intermetallic YbRh₂ (Fd3̄m, #227), neutral rhodium-on-ytterbium antisite, calculated in a cell of 24 atoms by HSEsol → density of states within about 0.4 eV of the Fermi level 0.781 states/eV per atom, spin polarisation near the Fermi level -9.06 %, largest spin moment on one atom 1.119 μB
Mn3Ga2Al2 (C2/m), (100) surface, 4.0 Å film by r2SCAN → mean distance to the nearest neighbour 2.589 Å, distance between the film's outermost nuclei 3.227 Å, shortest distance between two atoms 2.529 Å
Zr5In2Sn (I4/mcm) by r2SCAN → density of states within about 0.4 eV of the Fermi level 1.065 states/eV per atom
aluminum oxide Al₂O₃ (P2₁/c, #14), (001) surface, film thickness 5.0 Å by HSE06 → surface energy 0.9 J/m2; vs lab value: Al2O3 (phase not stated): mean surface energy 0.905 J/m² (polycrystal)
V₂SiN₂S₂ (112̄0) surface (P6̄m2, #187), film thickness 4.5 Å by PBEsol → calculated band gap 0.0 eV
SnMg₄Ge₃N₈ (P1, #1) by r2SCAN → mean electron mass 0.24 m_e
IrRuMo₄WTa (Pmm2, #25) by PBEsol → longitudinal speed of sound in a polycrystal 5.686 km/s, transverse speed of sound in a polycrystal 2.925 km/s, elastic Debye temperature 392.5 K
A15 IrCr₃, indium substitutional on iridium, 1/8 substitution by r2SCAN → lattice constant a 4.630 Å, mean distance from the doped site to its 12 nearest neighbours 2.678 Å, change in volume per atom 1.627 %
gold tin antimonide Au₄Sn₂Sb (P2₁/m, #11), silver substitutional on gold (7-fold site), 1/16 substitution by OFR2 (remark: doubtful: it includes the strain energy of another functional's geometry) → substitution energy 0.4 eV
calcium lanthanum copper silicide CaLa₂Cu₄Si₄ (Immm, #71), neutral silicon vacancy (3-fold site), 33-atom supercell, elemental reference states by HSE06 (remark: doubtful: it includes the strain energy of another functional's geometry) → defect formation energy 2.1 eV
intermetallic NiCu₅Al₆ (Cmmm, #65) by v2-sregTM → density of states within about 0.4 eV of the Fermi level 0.222 states/eV per atom
La2IrPt3Si4 (P-4m2), Ga substituting for Pt (4-fold site), 1 in 12 by r2SCAN → substitution energy 1.5 eV
AlGa₃N₂P₂ (Amm2, #38), zinc substitutional on gallium (site 1 of 2), 1/18 substitution by SCAN+rVV10 (remark: doubtful: it includes the strain energy of another functional's geometry) → substitution energy 0.7 eV
intermetallic Zr₂CrZn (110) surface (P4/mmm, #123), film thickness 4.6 Å by r2SCAN+rVV10 → density of states within about 0.2 eV of the Fermi level 0.758 states/eV per atom, spin polarisation near the Fermi level -11.50 %, largest spin moment on one atom 3.300 μB
zirconium vanadium fluoride ZrVF₆ (I4/mmm, #139), neutral vanadium vacancy, 32-atom supercell, elemental reference states by r2SCAN (remark: doubtful) → defect formation energy 4.3 eV
scandium indium sulfide ScIn₂S₄ (Imma, #74), neutral scandium-on-indium antisite (4-fold site), calculated in a cell of 28 atoms by r2SCAN → density of states within about 0.4 eV of the Fermi level 0.389 states/eV per atom